DFT results

non-crystalline InGaZnO4 formed by cooling at 3 kelvin per picosecond, Ga atom (neighbours O at 1.80, 1.81, 1.85, 2.14 and 2.23 Å; nearest metal Ga at 3.05 Å; 2.61 Å from the defect) at interstitial H (charge +1; as a hydroxyl; nearest metals Ga at 2.3 Å, Ga at 2.6 Å, In at 2.8 Å, In at 3.1 Å and In at 3.1 Å)
functional: DFT-r2SCAN
remark: not checked against measurements; a learned potential made the glass; without the cell's charged background, about 0.2 eV higher per unit of positive charge; with the core hole its sign may differ
initial-state Ga 1s core-level binding energy shift relative to the Ga average in the defect-free film: -0.26 eV
initial-state Ga 1s core-level binding energy shift relative to the same atom in the defect-free structure: 0.30 eV

cyclopentadiene dehydrogenation (CpH* → (Cp)* + H*) on Ir(111)
functional: harmonic transition-state theory on optB88-vdW//rev-vdW-DF2
remark: the same calculation in rev-vdW-DF2 missed its lab check on barriers
log10 k_fwd (s⁻¹) at 200 °C: 7.0
log10 k_fwd (s⁻¹) at 300 °C: 8.1
log10 k_fwd (s⁻¹) at 400 °C: 8.9
log10 kb (s⁻¹ per site, unit coverages) at 300 °C: 4.3
log10 of the reaction probability per gas-surface collision at 300 °C: 0.0

Al(N(CH3)2)2I adsorbed on Al/Sc-terminated Al3Sc(111)
functional: detailed balance with unit sticking on optB88-vdW//rev-vdW-DF2
remark: the same calculation in rev-vdW-DF2 missed its lab check on binding energies; some starts fell apart, so it may be short-lived
log10 of the desorption rate constant in s⁻¹ at 200 °C: -3.9
log10 of the desorption rate constant in s⁻¹ at 300 °C: 0.3
log10 of the desorption rate constant in s⁻¹ at 400 °C: 3.1

borophosphosilicate glass (BPSG) with 3 B and 2 P atoms per 14 Si atoms (Si28B6P4O75 cell), reaction B-O + H2 → B-H + H-O of one molecule with one B-O bond, at one 1.37 Å bond chosen for a low-energy saddle point, where the B under attack has 3 O neighbours and the leaving O has 1 B and 1 Si, its other bond lying at 129° to this one
functional: PBE0-D3(BJ) on r2SCAN+rVV10 geometries
remark: the same calculation in r2SCAN+rVV10 missed its lab check on reaction energies; the glass is a bond-switching model
ΔEr with respect to the isolated gas molecule and the empty glass host (exothermic if < 0): 0.38 eV